DFT results

[PBEsol+DMFT] monoclinic Mn-Fe-Co compound Mn₃Fe₄Co in P2/m, at 5 GPa: maximum PM-phase persistent d-shell moment = 1.563 μ_B, largest instantaneous d-shell magnetic moment = 2.463 μ_B
[r²SCAN] trigonal La-Pd-Zn-Cd compound La₂Pd₂ZnCd in P3̄m1: atomic volume = 24 Å3/atom
[r2SCAN-L] orthorhombic Co-Pt-Pd-Ni compound Co₃Pt₂PdNi₂ in Pmmm: density of states N(E) averaged over approximately E_F ± 0.2 eV = 1.005 states/eV per atom, spin polarization near the Fermi level = -69.05 %, largest local magnetic moment (spin contribution) = 1.923 μ_B
[r²SCAN] orthorhombic BaGe₆ (barium germanide) in Cmcm: formation energy = -0.2 eV per atom
[GGA-PBEsol] rhombohedral zinc metagermanate (ZnGeO₃) in R32: atomic volume = 10 Å3/atom
[LDA] SiPdGe in Pnma: density of states N(E) averaged over approximately E_F ± 0.4 eV = 0.281 states/eV per atom
[HSE] MoPt4 in R-3m: lowest Γ-point phonon frequency excluding acoustic modes (imaginary reported as negative) = 39.60 1/cm
[HSE] Na2Hg2GeSn in P-6m2: calculated energy gap = 0.0 eV